Computed values

Formula  Symmetry  Case  Functional  Remark  Result  measured
Se5 Te3 Ti4  Pm, #6  -  r2SCAN+D3(BJ)  -  electronic density of states near the Fermi level (within about 0.4 eV) 0.373 states/eV per atom  -
gallium antimonide GaSb  P6_3mc, #186  on the lattice of InSb  GGA-PBE  doubtful  G_VRH 19.62 GPa; VRH Young's modulus 40.46 GPa; C11 41.70 GPa; C12 0.24 GPa; C13 0.38 GPa; C33 44.06 GPa  unstrained GaSb (phase not stated): shear modulus 34.2 GPa (isotropic average); unstrained GaSb (sphalerite, F-43m): Young's modulus 76 GPa
scandium indium gallium oxide ScInGa2O6  R3, #146  +1.6% biaxial strain in the (0001) plane  r²SCAN  -  calculated Eg^dir 3.089 eV  -
intermetallic AuAg2Cu3  Fmm2, #42  -  GGA-PBEsol  -  mean atomic volume 15 Å^3/atom  -
vanadium tin sulfide VSn2S6  -  sheet, +2% biaxial strain in its plane  GGA-PBEsol  doubtful  electronic density of states near the Fermi level (within about 0.2 eV) 0.396 states/eV per atom  -
GeSi9  I-4m2  on the lattice of SnSi9  GGA-PBEsol  -  average nearest-neighbor distance 2.397 Å; ⟨dNN⟩ (Ge site, 4-fold coordination) 2.425 Å  -
cubic PbTiO3  -  -  HSE  -  calculated Eg^dir 2.651 eV  -
cadmium magnesium gallium oxide CdMgGa4O8  F-43m, #216  +1% biaxial strain in the (001) plane  HSE06@PBE  -  calculated VBM–CBM gap 3.8 eV  -
intermetallic PdCo5  P-6m2, #187  -  AM05  -  heat of formation 0.1 eV per atom  -
As2 Ge1 Pb1  R3m, #160  -  GGA-PBE  -  electronic density of states near the Fermi level (within about 0.2 eV) 0.451 states/eV per atom  -
Al4 As3 P1  R3m, #160  -3% biaxial strain in the (0001) plane  GGA-PBEsol  -  lowest Γ-point phonon frequency excluding acoustic modes (imaginary reported as negative) 55.68 cm⁻¹; average high-frequency dielectric constant 9.136; direction-averaged n(0) 3.022  -
C4 Ge1 Si5  Cm, #8  +4.5% shear strain between [100] and [010]  GGA-PBE  -  calculated VBM–CBM gap 0.0 eV  -
Na1 O3 Sb1  P4/mbm, #127  -  MACE-MPA-0+D3(BJ) (machine-learned potential)  -  heat of formation -1.8 eV per atom  -
Mo1 Se2 Te2 W1  P-6m2, #187  +1.5% biaxial strain in the (0001) plane  r2SCAN+D3(BJ)  doubtful: the gap is so narrow that the bands may be inverted  electron effective mass m* 0.61 m₀  -
Re2 S3 Se1  P3m1, #156  -  PBE+D3(BJ)  -  electronic density of states at the Fermi level N(EF) 0.864 states/eV per atom; G_VRH 30.55 GPa; VRH Young's modulus 76.22 GPa; C11 108.2 GPa; C12 14.08 GPa; C13 34.17 GPa  -
cesium lead chloride Cs4PbCl6  R-3c, #167  -1.6% biaxial strain in the (11-20) plane  GGA-PBE  doubtful  hole effective mass mh* harmonically averaged over directions 4.785 m₀  -